Calculations on monoclinic Cd$_{3}$NCl$_{2}$I (space group No. 6) with r²SCAN+rVV10 yield a d$_{avg}$ (Cd site to first-shell neighbours) of 2.152 Å. With DFT-PBEsol, we obtain for MgCd2WO6 (space group R3) (remark: doubtful) a d$_{avg}$ (Cd site to first-shell neighbours) of 2.286 Å.